Computed values

alpha-tellurium dioxide [P41212], Be-for-Te substitution (BeTe) by DFT-HSE06 (remark: this charge state isn't settled) -> shortest Be–O separation, defect charge +2 1.53 Å, distance of the Be atom from the lattice site, charge +2 1.52 Å, shortest Be–O separation, defect charge +1 1.58 Å, distance of the Be atom from the lattice site, charge +1 1.14 Å, shortest Be–O separation, defect charge -2 1.52 Å, distance of the Be atom from the lattice site, charge -2 1.11 Å